r²SCAN predicts that monoclinic Cr2CoGa in P2/m has a net magnetic moment of 0.00 μB/atom.
r²SCAN gives orthorhombic Ga2O3 (gallium(III) oxide) in Fddd a formation energy of -1.94 eV/atom. As measured, Ga2O3 (C2/m) has a formation enthalpy of -1080 kJ/mol (298 K).
r²SCAN predicts that monoclinic ZrMo2O6 in P2_1/c has a formation energy of -2.63 eV/atom.
r²SCAN predicts that rhombohedral CrMoN2 in R3m has a bulk modulus of 285 GPa.
r²SCAN predicts that YV5Co3 in P3m1 has a formation energy of 0.04 eV/atom.
r2SCAN+rVV10 predicts that a (111)-oriented tetragonal PBrCl4 surface in P4/nmm has a surface energy of 0.17 J/m2.
r2SCAN+U gives monoclinic PrEuTiO4 in Pc a formation energy of -3.34 eV/atom.
r²SCAN gives a (10-10)-oriented trigonal Mn3Zn2Ga surface in P-3m1 a surface energy of 1.46 J/m2.
r²SCAN predicts that rhombohedral MgVO2 in R-3m has a bulk modulus of 178 GPa.
r²SCAN predicts that orthorhombic BaInNb2N5 in Pna2_1 has a density of 5.34 g/cm³, an energy above competing phases of 74 meV/atom and a cohesive energy of 5.46 eV/atom.
r²SCAN gives a (101)-oriented tetragonal Sr2ReO4 surface in P4/n a surface energy of 0.78 J/m2.
HSE06 gives orthorhombic Cs2CoBr4 in Pnma a calculated band gap of 4.24 eV.
r²SCAN gives monoclinic Ga2IrO5 in C2/m (remark: the magnetic order is undecided) a net magnetic moment of 0.01 μB/atom.
HSE06 gives tetragonal VO(AsO4) (vanadyl arsenate) in P4/n a calculated band gap of 3.61 eV.
r²SCAN gives LaCuSeS in Pmmn a formation energy of -1.57 eV/atom.
r²SCAN gives orthorhombic Mn2Pd2H in Cmce a formation energy of -0.35 eV/atom.